Computed values

## Ta3MoIr8Co4 [#8]
DFT-r2SCAN results
avg. distance from Ta to its 12 NNs: 2.710 Å
avg. distance from Mo to its 12 NNs: 2.690 Å

## MgPt6Al [#123], neutral missing Al atom, simulation box of 32 atoms
r2SCAN+SOC results
density of electronic states g(E) within roughly 0.4 eV on either side of the Fermi level: 0.722 states/eV per atom

## SrZnRhSn2 [#129]
DFT-PBEsol results
bulk modulus: 76 GPa

## ordered Sn0.5Si3Ge1.5C2 [#1]
r2SCAN+SOC results
density of electronic states g(E) within roughly 0.4 eV on either side of the Fermi level: 0.130 states/eV per atom

## GaAl2PSb2 [Cm], (010) surface, 8.4 Å film
r2SCAN+D3(BJ)-ATM results
calculated Eg: 1.15 eV

## Ti6VMoC6N2 [#6]
DFT-HSE06 results
density of electronic states g(E) within roughly 0.4 eV on either side of the Fermi level: 0.271 states/eV per atom

## ZnSn2 [#225], neutral missing Sn atom, in the tin-rich limit, using a cell of 24 atoms
DFT-HSE06 results
remark: doubtful: it includes the strain energy of another functional's geometry
ΔEf: 0.53 eV

## PtNiCu2Al6 [#156], Ga at the Al position (site 6 of 6), 1/24 substitution
PET-MAD-S 1.6 (machine-learned potential) results
energy of substitution: 0.33 eV